HSE06-D3(BJ)//r2SCAN+rVV10 gives isopropoxodimethylaluminium adsorbed on amorphous SiO$_2$ surface with an OH density of 4.1 nm⁻² (1.45 nm² supercell) (remark: not checked against measurements; one patch of a glass that a learned potential made; the reference surface relaxed to a lower form; the slab has a lower form) a molecular E$_{ads}$, negative for exothermic adsorption of -1.81 eV.
optB88-vdW//r2SCAN+rVV10 gives HfCl4 adsorbed on a full inhibitor layer of CF3COOH (bound by CF3COOH + NH2* → C2O2F3* + NH3; 3.4 per nm²) on a-Si$_3$N$_4$ with 4.3 NH$_2$/nm² and 4.3 NH/nm² (1.16 nm² supercell) (remark: not checked against measurements; one patch of a glass that a learned potential made; the slab has a lower form) a molecular E$_{ads}$, negative for exothermic adsorption of -1.00 eV.
r2SCAN+rVV10 predicts that MoO2Cl2 adsorbed on a full inhibitor layer of trimethoxy(propyl)silane (bound by Si(nPr)(OMe)3 + H* → SiC5H13O2* + CH4O; 2.0 per nm²), less one molecule per cell, on amorphous TiO$_2$ surface with an OH density of 4.1 nm⁻² (1.46 nm² supercell) (remark: not checked against measurements; one patch of a glass that a learned potential made) has a molecular E$_{ads}$, negative for exothermic adsorption of -1.25 eV.
r2SCAN+rVV10 predicts that H2 adsorbed on a full inhibitor layer of bis(dimethylamino)dimethylsilane (bound by SiMe2(NMe2)2 + H* → SiC4H12N* + C2H7N; 1.8 per nm²) on amorphous Al$_2$O$_3$ surface with an OH density of 7.2 nm⁻² (1.11 nm² supercell) (remark: this method missed its lab check on layers' densities and losses; one patch of a glass that a learned potential made; the slab has a lower form) has a molecular E$_{ads}$, negative for exothermic adsorption of -0.11 eV.
optB88-vdW//r2SCAN+rVV10 gives MoCl5 adsorbed on a full inhibitor layer of butyltrihydroxysilane (bound by Si(nBu)(OH)3 → SiC4H11O3* + ½ H2; 5.4 per nm²), less one molecule per cell, on clean W(110) (1.48 nm² supercell) (remark: not checked against measurements; includes a rearrangement of the surface; the adsorbed precursor is ionized, so this holds only at about one per cell; the reference layer relaxed to a lower form) a molecular E$_{ads}$, negative for exothermic adsorption of -2.48 eV.
rev-vdW-DF2//r2SCAN+rVV10 gives MoCl5 adsorbed on a full inhibitor layer of acetic acid (bound by AcOH → C2H3O* + O* + ½ H2; 3.9 per nm²), less one molecule per cell, on clean Mo(110) (1.54 nm² supercell) (remark: not checked against measurements) a molecular E$_{ads}$, negative for exothermic adsorption of -3.10 eV.
optB88-vdW//r2SCAN+rVV10 gives (dimethylamino)trimethylsilane adsorbed on clean Ru(0001) (1.01 nm² supercell) (remark: not checked against measurements) a molecular E$_{ads}$, negative for exothermic adsorption of -1.15 eV.
ωB97M-V//r2SCAN+rVV10 gives tricarbonyl(1,3-cyclohexadiene)ruthenium adsorbed on amorphous HfO$_2$ surface with an OH density of 6.7 nm⁻² (1.19 nm² supercell) (remark: not checked against measurements; one patch of a glass that a learned potential made) a molecular E$_{ads}$, negative for exothermic adsorption of -1.13 eV.
RPBE//r2SCAN+rVV10 gives diethylzinc adsorbed on bare (100) face of TiN (1.16 nm² supercell) (remark: not checked against measurements) a molecular E$_{ads}$, negative for exothermic adsorption of 0.34 eV.
optB88-vdW//r2SCAN+rVV10 gives methoxo(methyl)bis(methylcyclopentadienyl)hafnium adsorbed on a full inhibitor layer of butanethiol (bound by BuSH → C4H9S* + ½ H2; 6.1 per nm²) on bare Cu(111) (1.48 nm² cell) (remark: not checked against measurements) a molecular E$_{ads}$, negative for exothermic adsorption of -0.78 eV.